{"formula": "orthorhombic BiSbO4", "sg": "Cmmm", "case": "neutral missing Bi atom, 24-atom cell", "xc": "r²SCAN", "remark": "doubtful: the moment doesn't fit the electron count, so bands are partly filled on this k-mesh", "cell spin magnetic moment [μ_B]": 0.559, "largest on-site spin moment [μ_B]": 0.063}
{"formula": "Ge3Si3N8", "sg": "C2", "case": "B substituting for Ge (site 1 of 2), 1 in 6", "xc": "SCAN", "cell spin magnetic moment [μ_B]": 1, "largest on-site spin moment [μ_B]": 0.093}
{"formula": "trigonal LiIO3", "sg": "P3", "case": "neutral missing I atom, 30-atom cell", "xc": "TPSS", "cell spin magnetic moment [μ_B]": 0.995, "largest on-site spin moment [μ_B]": 0.081}
{"formula": "cubic SrTiO3", "sg": "Pm-3m", "case": "neutral Sr vacancy, 35-atom cell", "xc": "PBE+U", "remark": "doubtful", "cell spin magnetic moment [μ_B]": 1.997}
{"formula": "SiO2", "sg": "P1", "case": "As substituting for O (site 3 of 8), 1 in 16", "xc": "r²SCAN", "cell spin magnetic moment [μ_B]": 1, "largest on-site spin moment [μ_B]": 0.325}
{"formula": "ScBi2FeO6", "sg": "R3", "case": "neutral O vacancy (site 1 of 2), 30-atom cell", "xc": "PBEsol", "remark": "not the ground state; doubtful: the moment doesn't fit the electron count, so bands are partly filled on this k-mesh", "cell spin magnetic moment [μ_B]": 13.38, "largest on-site spin moment [μ_B]": 3.586}
{"formula": "rhombohedral NaPF6", "sg": "R-3", "case": "neutral missing Na atom, 32-atom cell", "xc": "LDA", "cell spin magnetic moment [μ_B]": 1, "largest on-site spin moment [μ_B]": 0.090}
{"formula": "VSe2", "case": "Nb substituting for vanadium in a sheet, under +1.5% of biaxial strain in its plane, 25% Nb", "xc": "PBE", "remark": "not the ground state; doubtful", "cell spin magnetic moment [μ_B]": 2.429, "largest on-site spin moment [μ_B]": 1.005}
{"formula": "trigonal In3GaTeSe3", "sg": "P3m1", "case": "Si substituting for In (next to 1 In and 3 Se), 16.7% Si", "xc": "r²SCAN+D3(BJ)", "remark": "doubtful", "cell spin magnetic moment [μ_B]": 0.184, "largest on-site spin moment [μ_B]": 0.056}
{"formula": "As2Se3", "case": "neutral missing As atom (3-fold site) in a sheet, 30-atom cell", "xc": "r²SCAN", "remark": "doubtful", "cell spin magnetic moment [μ_B]": 0.385, "largest on-site spin moment [μ_B]": 0.035}
{"formula": "rhombohedral BiFeO3", "sg": "R3c", "case": "neutral Bi vacancy, 30-atom cell", "xc": "AM05", "cell spin magnetic moment [μ_B]": 1, "largest on-site spin moment [μ_B]": 3.413}
{"formula": "hexagonal CsNiCl3", "sg": "P6_3/mmc", "case": "neutral Cs interstitial, 30-atom cell", "xc": "PBEsol", "cell spin magnetic moment [μ_B]": 11, "largest on-site spin moment [μ_B]": 1.398}
{"formula": "alpha-NaAlO2", "case": "neutral missing Na atom, under +1.2% of biaxial strain in the (0001) plane (on the ordered crystal's own axes), 28-atom cell", "xc": "LAK", "cell spin magnetic moment [μ_B]": 1, "largest on-site spin moment [μ_B]": 0.101}
{"formula": "BaSnF6", "sg": "R-3", "case": "In substituting for Sn, 1 in 4", "xc": "PBEsol", "cell spin magnetic moment [μ_B]": 1, "largest on-site spin moment [μ_B]": 0.130}
{"formula": "HfTiO4", "sg": "P21/m", "case": "neutral Ti vacancy, 24-atom cell", "xc": "PBE", "cell spin magnetic moment [μ_B]": 2, "largest on-site spin moment [μ_B]": 0.620}
{"formula": "orthorhombic Ga2AlP2Sb", "sg": "Imm2", "case": "Fe substituting for Ga (next to 2 P and 2 Sb), under -2.25% of biaxial strain in the (001) plane ({001} on the underlying tetragonal axes), 1 in 10", "xc": "r²SCAN", "cell spin magnetic moment [μ_B]": 3, "largest on-site spin moment [μ_B]": 2.535}
{"formula": "orthorhombic SrRuO3", "sg": "Imma", "case": "N substituting for O (5-fold site), 1 in 18", "xc": "HSE03", "cell spin magnetic moment [μ_B]": 9, "largest on-site spin moment [μ_B]": 1.215}
{"formula": "tetragonal Sr2ZrTiO6", "sg": "I4/m", "case": "La substituting for Sr, 1 in 8", "xc": "r²SCAN", "remark": "doubtful: the moment doesn't fit the electron count, so bands are partly filled on this k-mesh", "cell spin magnetic moment [μ_B]": 0.761, "largest on-site spin moment [μ_B]": 0.145}
{"formula": "monoclinic GeSi2N4", "sg": "Pm", "case": "neutral missing N atom (site 4 of 8), 28-atom cell", "xc": "revPBE+D3(BJ)", "remark": "doubtful", "cell spin magnetic moment [μ_B]": 0.500, "largest on-site spin moment [μ_B]": 0.242}
{"formula": "ε-InSe", "sg": "P-6m2", "case": "neutral missing In atom (site 2 of 2), 32-atom cell", "xc": "PBE+D3(BJ)", "remark": "doubtful: the moment doesn't fit the electron count, so bands are partly filled on this k-mesh", "cell spin magnetic moment [μ_B]": 0.554, "largest on-site spin moment [μ_B]": 0.029}
{"formula": "trigonal Ca2NH", "sg": "P-3m1", "case": "C substituting for N, 1 in 9", "xc": "RPBE+D3", "cell spin magnetic moment [μ_B]": 0.998, "largest on-site spin moment [μ_B]": 0.321}
{"formula": "hexagonal SrIn2P2", "sg": "P6_3/mmc", "case": "La substituting for Sr, 1 in 6", "xc": "PBE+D3(BJ)", "remark": "doubtful: the moment doesn't fit the electron count, so bands are partly filled on this k-mesh", "cell spin magnetic moment [μ_B]": 0.715, "largest on-site spin moment [μ_B]": 0.166}
{"formula": "orthorhombic MgTiGeO5", "sg": "Amm2", "case": "Ag substituting for Mg (site 2 of 2), 1 in 6", "xc": "r²SCAN", "cell spin magnetic moment [μ_B]": 1, "largest on-site spin moment [μ_B]": 0.454}
{"formula": "orthorhombic Na2Te", "sg": "Pnma", "case": "As substituting for Te, 1 in 8", "xc": "PBE", "cell spin magnetic moment [μ_B]": 1, "largest on-site spin moment [μ_B]": 0.235}